CaIn2Si2 (calcium indium silicide) (P-3m1, No. 164)
functional: OFR2
heat of formation: -0.19 eV per atom

NbV2N (niobium vanadium nitride) (C2/m, No. 12)
functional: HSE06
N(E) within ~0.2 eV of EF: 0.361 states/eV per atom
Fermi velocity averaged over the Fermi surface: 4.255 10⁵ m/s

zirconium disulphide (R-3m, No. 166), under biaxial strain of -3% in the (0001) plane
functional: LDA
calculated bandgap: 0.40 eV
experiment: unstrained ZrS2 (P-3m1): band gap = 1.82 eV

Ti3HfSi2C6 (P3m1, No. 156)
functional: PET-MAD-S 1.6+D3(BJ) (machine-learned potential)
lowest zone-center optical phonon frequency (negative if imaginary): 49.88 cm^-1
Tr(κL)/3 at room temperature: 45.33 W/(m K)
κL (⊥ c, 300 K): 63.71 W/(m K)
lattice thermal conductivity parallel to c (300 K): 8.563 W/(m K)
direction-averaged lattice contribution to the thermal conductivity at room temperature with every element isotopically pure: 49.13 W/(m K)

Rb3SeO4F (P-43m, No. 215)
functional: HSE06+BSE
binding energy of the lowest Q = 0 exciton: 2.641 eV
refractive index n at 589 nm with electron-hole interaction: 1.607

Al2In2AsN3 (P3m1, No. 156)
functional: r2SCAN
mass density: 5.256 g/cm^3
mean distance to the closest neighbouring atom: 2.040 Å
unit cell dimension a: 3.184 Å
unit-cell parameter c: 14.41 Å
average distance from the N site to its 4 nearest neighbors: 2.002 Å

MnAgGa intermetallic (P6_3/mmc, No. 194)
functional: PBEsol
net magnetic moment μ: 1.13 μB per atom

nickel monoaluminide (P6_3/mmc, No. 194)
functional: HSE06
lowest zone-center optical phonon frequency (negative if imaginary): 213.3 cm^-1